Simulation summary

With vdW-DF-cx, we obtain for the (101) surface of RhCu4Zn5 [P4/mmm] (11.6 Å film) (remark: doubtful: it includes the strain energy of another functional's geometry) a surface energy σ of 2.24 J/m^2.

With vdW-DF-C09, we obtain for the (010) surface of MgPd3P [P21/m] (3.9 Å film) (remark: doubtful: it includes the strain energy of another functional's geometry) a surface energy σ of 1.36 J/m^2.

Calculations on a (10-10) slab of La6AlTe2 [P-62m, hexagonal] (22.4 Å slab) with r²SCAN+D3(BJ)-ATM yield a surface energy σ of 0.77 J/m^2.

Calculations on a (100) slab of MgAgZn2 [I-4m2, tetragonal] (8.2 Å slab) with r2SCAN meta-GGA yield a surface energy σ of 0.96 J/m^2.

Calculations on a (110) slab of MnFe2Ni [P4mm, tetragonal] (3.4 Å slab) with r2SCAN meta-GGA (remark: doubtful: it includes the strain energy of another functional's geometry) yield a surface energy σ of 1.56 J/m^2.

Calculations on a (010) slab of RhGeO4 [Cmmm, orthorhombic] (12.6 Å slab) with WC (remark: doubtful: it includes the strain energy of another functional's geometry) yield a surface energy σ of 1.45 J/m^2.

Calculations on a (110) slab of Cs2SiH6 [Fm-3m, cubic] (5.9 Å slab) with N12 (remark: doubtful: it includes the strain energy of another functional's geometry) yield a surface energy σ of 0.12 J/m^2.

With r2SCAN meta-GGA, we obtain for a (100) slab of Sr3AsBi [Pmmn, orthorhombic] (9.6 Å slab) a surface energy σ of 0.72 J/m^2.

Calculations on the (110) surface of ZrNb3C2N2 [P4/mmm] (11.1 Å film) with SG4 (remark: doubtful: it includes the strain energy of another functional's geometry) yield a surface energy σ of 1.58 J/m^2.

With HSE06 hybrid DFT, we obtain for a (10-10) slab of LaY2In6 [P6/mmm, hexagonal] (7.4 Å slab) (remark: doubtful: it includes the strain energy of another functional's geometry) a surface energy σ of 0.78 J/m^2.

With EAM (force field), we obtain for a (010) slab of B19′ TiPd (9.0 Å slab) (remark: doubtful) a surface energy σ of 1.39 J/m^2.

With DFT (PBEsol), we obtain for the (10-10) surface of TiCu3Al2 [P63/mmc] (10.6 Å film) a surface energy σ of 2.03 J/m^2.

Calculations on the (100) surface of AgZn2GaO4 [I-42m] (9.6 Å film) with r2SCAN meta-GGA yield a surface energy σ of 1.31 J/m^2.

Calculations on the (11-20) surface of KZrTe2 [R3m] (6.1 Å film) with HISS+SOC (remark: doubtful: it includes the strain energy of another functional's geometry) yield a surface energy σ of 0.25 J/m^2.

With DFT-LDA, we obtain for a (100) slab of MgCdZn3Te5 [Imm2, orthorhombic] (8.8 Å slab) a surface energy σ of 0.42 J/m^2.

Calculations on a (110) slab of Zr2TiNi [P4mm, tetragonal] (8.7 Å slab) with EAM (force field) yield a surface energy σ of 1.63 J/m^2.

Calculations on a (11-20) slab of SrMg2F6 [P-31m, trigonal] (10.5 Å slab) with PET-MAD-S 1.6+D3(BJ) (machine-learned potential) yield a surface energy σ of 0.89 J/m^2.

With DFT (PBEsol), we obtain for a (110) slab of Cs2HgF6 [Fm-3m, cubic] (6.4 Å slab) a surface energy σ of 0.11 J/m^2.

Calculations on a (100) slab of AlB5N6 [C2, monoclinic] (4.0 Å slab) with DFT (PBEsol) yield a surface energy σ of 2.72 J/m^2.

As measured, Pd (fcc, Fm-3m) has a mean surface energy of 2.1 J/m². Calculations on the (311) surface of Pd [Fm-3m] (3.5 Å film) with MEAM (force field) yield a surface energy σ of 1.56 J/m^2.

With HSEsol, we obtain for a (110) slab of Ta4Ru3Al [P4/mmm, tetragonal] (10.6 Å slab) (remark: doubtful: it includes the strain energy of another functional's geometry) a surface energy σ of 2.27 J/m^2.

Calculations on a (110) slab of Fr2Te3 [Cmc21, orthorhombic] (13.9 Å slab) with PET-MAD-S 1.6 (machine-learned potential) yield a surface energy σ of 0.19 J/m^2.

With HSE06 hybrid DFT, we obtain for a (11-20) slab of Ti2TaNbC3 [R3m, rhombohedral] (7.7 Å slab) (remark: doubtful: it includes the strain energy of another functional's geometry) a surface energy σ of 3.35 J/m^2.

With HSE06 hybrid DFT, we obtain for a (10-10) slab of RhPdAs [P-62m, hexagonal] (22.3 Å slab) (remark: doubtful: it includes the strain energy of another functional's geometry) a surface energy σ of 1.50 J/m^2.

With r2SCAN meta-GGA, we obtain for a (100) slab of Ni7Al [I4/mmm, tetragonal] (7.0 Å slab) a surface energy σ of 2.52 J/m^2.

With r2SCAN meta-GGA, we obtain for the (001) surface of V2RhPd2 [I4/mmm] (9.4 Å film) a surface energy σ of 1.32 J/m^2.

With DFT (PBEsol), we obtain for a (110) slab of Nb5S2 [I4/mmm, tetragonal] (7.1 Å slab) a surface energy σ of 1.75 J/m^2.

With HISS, we obtain for a (100) slab of Sc4FeCo3 [I4/mmm, tetragonal] (8.7 Å slab) (remark: doubtful: it includes the strain energy of another functional's geometry) a surface energy σ of -0.10 J/m^2.

Calculations on a (110) slab of ScPdNiGa [F-43m, cubic] (4.3 Å slab) with HSE06 hybrid DFT (remark: doubtful: it includes the strain energy of another functional's geometry) yield a surface energy σ of 1.23 J/m^2.

Calculations on a (010) slab of Cu2SbTe3 [Cc, monoclinic] (22.0 Å slab) with mBEEF (remark: doubtful: it includes the strain energy of another functional's geometry) yield a surface energy σ of 0.05 J/m^2.

With PET-MAD-S 1.6+D3(BJ) (machine-learned potential), we obtain for a (010) slab of InGaAsSb [Cm, monoclinic] (10.8 Å slab) a surface energy σ of 0.62 J/m^2.

Calculations on a (001) slab of TaTi2O6 [P42/mnm, tetragonal] (4.5 Å slab) with BLYP (remark: doubtful: it includes the strain energy of another functional's geometry) yield a surface energy σ of 1.35 J/m^2.